compound & case & functional & remark & result \\
\hline
0.25 ML O(fcc)/Ir(111)-(2×2) & Cl atom (bonded to Si, and to Ir of the surface) of intact adsorbed SiMe3Cl, adsorption density 0.98 nm⁻² & r2SCAN ΔSCF on r2SCAN+rVV10 geometries & not checked against measurements; at best metastable, as a reacted form is lower & core-level Cl 2p3/2 binding-energy shift (relative to Cl bonded to Si in gaseous SiMe3Cl, after adding the adsorbate-free surface's work function) -0.41 eV; initial-state part of the Cl 2p3/2 shift (relative to Cl bonded to Si in gaseous SiMe3Cl, after adding the adsorbate-free surface's work function) 2.17 eV; final-state (screening) part of the Cl 2p3/2 shift (relative to Cl bonded to Si in gaseous SiMe3Cl, after adding the adsorbate-free surface's work function) -2.58 eV \\
α-cristobalite SiO2(101) with 4.9 single silanols per nm² & Cl atom (in Cl3HMo; bonded to Mo; accepting 2 H bonds from O; one of 3 alike) of the adsorbed product of the step O-MoCl4* + AlHMe2 → O-MoHCl3* + AlMe2Cl (earlier: MoCl5 binds at O-H and loses Cl as HCl), coverage 0.61 per nm² & PBEsol ΔSCF on r2SCAN+rVV10 geometries & not checked against measurements; the product may have lower forms & core-level Cl 2p3/2 binding-energy shift (relative to Cl bonded to H in gaseous HCl) -2.19 eV \\
p(2×1)-O/Mo(110) (0.5 ML, threefold hollow) & Cl atom (bonded to Ta; Cl-Ta 2.30 Å) of intact adsorbed TaCl5, adsorption density 0.89 nm⁻² & r2SCAN ΔSCF on r2SCAN+rVV10 geometries & not checked against measurements; at best metastable, as a reacted form is lower; a charge-transfer final state, so the main line may lie higher & core-level Cl 2p3/2 binding-energy shift (relative to Cl bonded to Ta in gaseous TaCl5, 2.27 Å from its heavy neighbour, after adding the adsorbate-free surface's work function) -2.42 eV; final-state (screening) part of the Cl 2p3/2 shift (relative to Cl bonded to Ta in gaseous TaCl5, 2.27 Å from its heavy neighbour, after adding the adsorbate-free surface's work function) -2.07 eV \\